amorphous SiO2 with 4.1 OH per nm², band of the O-H stretch of hydrogen-bonded OH bonded to Si (the higher in wavenumber of 2 such; one mode per cell) at the reacting site before the step O-H* + O-Hf(OH)3* → (O)2Hf(OH)2* + H2O (earlier: HfCl4 binds at O-H and loses Cl as HCl, then H2O replaces the grafted group's Cl with OH, releasing HCl (three times)), 1.5 nm² cell
functional: GGA-PBEsol
remark: not checked against measurements; one small patch, and a learned potential made the glass
infrared band strength per cell for out-of-plane polarisation: 42 km/mol